Simulation summary

Q: What does r²SCAN give for a (2 1 3)-oriented AgCuHgGeTe$_4$ surface (#82)?
A: The γ$_{surf}$ is 0.34 J/m^2.

Q: What does r²SCAN give for a (1 1 1)-oriented L12-ordered CoPt$_3$ surface?
A: The γ$_{surf}$ is 1.73 J/m^2.

Q: What does r²SCAN give for a (10$\bar{1}$1)-oriented Co$_6$Ni$_9$Ga surface (#187)?
A: The γ$_{surf}$ is 2.27 J/m^2.

Task: estimate the r²SCAN result for a (1 0 1)-oriented α-TeO$_2$ surface.
Answer: γ$_{surf}$ 0.36 J/m^2

Task: estimate the r²SCAN result for a (0 2 1)-oriented Pt$_5$Si$_3$ surface (#55) (remark: perhaps lowered by a distortion).
Answer: γ$_{surf}$ 1.21 J/m^2

Task: estimate the r²SCAN result for the (331) surface of ScCo4In (F-43m).
Answer: γ$_{surf}$ 1.96 J/m^2

Q: What does r²SCAN give for a (1 0 1)-oriented SrCu$_4$As$_3$ surface (#123)?
A: The γ$_{surf}$ is 0.65 J/m^2.

Q: What does r²SCAN give for a (1 1 0)-oriented Ag$_2$HgGeSeS$_3$ surface (#8)?
A: The γ$_{surf}$ is 0.30 J/m^2.

Task: estimate the r²SCAN result for a (1 1 0)-oriented CdTiN$_2$ surface (#33) (remark: may be polar).
Answer: γ$_{surf}$ 1.66 J/m^2

Task: estimate the r²SCAN result for a (1 1 1)-oriented Tl$_3$VSe$_4$ surface (#62).
Answer: γ$_{surf}$ 0.14 J/m^2

Q: What does r²SCAN give for a (1 0 2)-oriented LaCu$_4$P$_3$ surface (#129)?
A: The γ$_{surf}$ is 0.84 J/m^2.

Q: What does r²SCAN give for a (1 2 0)-oriented NiPtS$_2$ surface (#84) (non-spin-polarized)?
A: The γ$_{surf}$ is 0.93 J/m^2.

Task: estimate the r²SCAN result for the (20-1) surface of RbIrTaO6 (Imm2).
Answer: γ$_{surf}$ 0.85 J/m^2

Q: What does r²SCAN give for the (01-12) surface of Ba8Bi10O27 (R-3)?
A: The γ$_{surf}$ is 0.35 J/m^2.

Q: What does r²SCAN give for the (102) surface of SrCaF (P4/nmm)?
A: The γ$_{surf}$ is 0.38 J/m^2.

Q: What does r²SCAN give for a (1 0 0)-oriented TiTaRe$_2$ surface (#123)?
A: The γ$_{surf}$ is 3.26 J/m^2.

Q: What does r²SCAN+rVV10 give for the (021) surface of LiCdBSe3 (Cc)?
A: The γ$_{surf}$ is 0.49 J/m^2.

Q: What does r²SCAN give for a (0 0 1)-oriented Pd$_5$Au$_2$O$_8$ surface (#12)?
A: The γ$_{surf}$ is 1.17 J/m^2.

Q: What does r²SCAN give for a (01$\bar{1}$2)-oriented Sc$_2$Mo$_3$O$_{12}$ surface (#167) (remark: may be polar)?
A: The γ$_{surf}$ is 1.39 J/m^2.

Q: What does r²SCAN give for a (0 1 0)-oriented YScTe$_2$SeS surface (#1)?
A: The γ$_{surf}$ is 0.19 J/m^2.

Q: What does r²SCAN give for a (1 1 0)-oriented Zn(OH)$_2$·H$_2$O surface (#9) (remark: may be polar)?
A: The γ$_{surf}$ is 0.58 J/m^2.

Q: What does GGA-PBEsol give for a (1 0 0)-oriented ZnCoS$_2$ surface (#115) (remark: may be polar)?
A: The γ$_{surf}$ is 0.66 J/m^2.

Task: estimate the r²SCAN result for a (11$\bar{2}$6)-oriented Ti$_2$W$_3$Re$_2$Os surface (#166).
Answer: γ$_{surf}$ 3.69 J/m^2

Q: What does r²SCAN+rVV10 give for a (1 0 0)-oriented Mg$_2$Cd$_3$Se$_5$ surface (#119)?
A: The γ$_{surf}$ is 0.54 J/m^2.

Q: What does r²SCAN give for a (2 0 $\bar{1}$)-oriented Sn$_4$Sb surface (#12) (remark: perhaps lowered by a distortion)?
A: The γ$_{surf}$ is 0.43 J/m^2.

Q: What does GGA-PBEsol give for a (10$\bar{1}$2)-oriented Ti$_4$SnC$_3$ surface (#194)?
A: The γ$_{surf}$ is 2.27 J/m^2.

Task: estimate the r²SCAN+rVV10 result for a (0 2 1)-oriented K$_3$Cu$_5$Se$_5$ surface (#20) (remark: perhaps lowered by a distortion).
Answer: γ$_{surf}$ 0.36 J/m^2

Q: What does r²SCAN give for ThPb₅K₃F₁₇(100) (P1, No. 1) (remark: may be polar)?
A: The γ$_{surf}$ is 0.41 J/m^2.

Task: estimate the r²SCAN result for the (110) surface of SrLaRu2O6 (Pmn21).
Answer: γ$_{surf}$ 1.51 J/m^2

Q: What does r²SCAN+rVV10 give for a (1 3 0)-oriented Sr$_3$Bi$_2$O surface (#63)?
A: The γ$_{surf}$ is 0.60 J/m^2.

Task: estimate the r²SCAN result for a (0 1 0)-oriented surface of K$_2$Hf$_3$O$_6$(O$_2$) (#63).
Answer: γ$_{surf}$ 0.23 J/m^2

Task: estimate the r²SCAN+rVV10 result for a (1 0 0)-oriented surface of (SF$_3$)(BF$_4$) (#62).
Answer: γ$_{surf}$ 0.18 J/m^2